compound; space group; case; method; remark; result
monoclinic PdCo₃Ni₃AgIn₄; Pm; -; SevenNet-0 (machine-learned potential); -; volume 16.8 Å3/atom
trigonal Hf₃Mo₂WN₆; P3; -; r²SCAN; doubtful: it includes the strain energy of another functional's geometry; formation energy from the elements -1.23 eV atom⁻¹
tetragonal Nb₃B₂; P4/mbm; carbon atom occupying a boron lattice site (C(B)), 1 in 12; MACE-MPA-0 (machine-learned potential); -; substitution energy 1.27 eV
InGa3Se4; P3m1; P substituting for Se (site 4 of 4), 1 in 16; LDA; doubtful: it includes the strain energy of another functional's geometry; substitution energy 1.22 eV